Calculated properties

Q: What does GGA-PBEsol give for Cd2HfN4Zr [P2/m, #10]?
A: The average distance from the Cd site to its 6 nearest neighbors is 2.447 Å.

Q: What does rev-vdW-DF2 give for InS3Si [P-31m, #162] (uniaxial strain ε = +3% along [1-100])?
A: The calculated band gap E_g is 0.92 eV.

Task: estimate the rev-vdW-DF2 result for Se4Te2V2W [P3m1, #156] (treated as non-magnetic).
Answer: electronic density of states near the Fermi level (within about 0.2 eV) 0.966 states/eV per atom and energy relative to the ferromagnetically initialized configuration 53.21 meV per V atom

Task: estimate the LDA result for Co7Mo [P-6m2, #187].
Answer: elastic stiffness constant C13 168.1 GPa, elastic stiffness constant C33 538.7 GPa, elastic stiffness constant C44 123.1 GPa, maximum local spin moment 1.433 Bohr magnetons, spin-orbit-induced magnetic anisotropy energy (positive for an easy axis) -0.001 meV atom⁻¹ and volumetric magnetocrystalline anisotropy K_mc (positive for easy axis, negative for easy plane) -0.016 MJ/m³

Q: What does WC give for CuF4Pt [Immm, #71] (remark: doubtful: the smearing may have much effect on the result)?
A: The magnetic moment is 0.00 μB/atom.

Task: estimate the r²SCAN result for Co3NiRu2 [Pm, #6] (at 4.5 GPa).
Answer: electronic density of states near the Fermi level (within about 0.4 eV) 1.016 states/eV per atom, spin polarization near the Fermi level -26.41 % and maximum local spin moment 1.918 Bohr magnetons

Task: estimate the rSCAN result for SrFeAlSe4 [P4/nbm] (at 3 GPa).
Answer: maximum local spin moment 3.720 Bohr magnetons

Task: estimate the LDA result for MgSe3Sr2 [P-3m1, #164] (constrained to the Sr2MgS3 lattice).
Answer: calculated band gap E_g 1.55 eV